First-principles data

| compound | symmetry | method | average volume per atom [Å^3/atom] |
|---|---|---|---|
| BaIr2Ga3 | Cmcm, orthorhombic | r²SCAN | 19.6 |
| AuSb2Xe2F12 | P-1, triclinic | r2SCAN+rVV10 | 17.6 |
| CeIrH3 | Cmcm, orthorhombic | r²SCAN | 11.2 |
| Rb2Nd2HfS6 | C2/m, monoclinic | r2SCAN+rVV10 | 29.4 |
| Ba2Ir2As2N | P-1, triclinic | r²SCAN | 22.5 |
| BaCaSe2 | P63/mmc | r2SCAN+rVV10 | 30.4 |
| FrRbAg2Po2 | P-3m1, trigonal | r2SCAN+rVV10 | 38.0 |
| ordered Cs0.5Rb0.5AtO3 | Pm, monoclinic | r²SCAN | 18.6 |